Simulation summary

formula; symmetry; case; method; calculated band gap [eV]
RbTe; P-62m; under 1 GPa; HSE06; 1.14
HgAl2Po4; I-4; -; HSE06; 0.87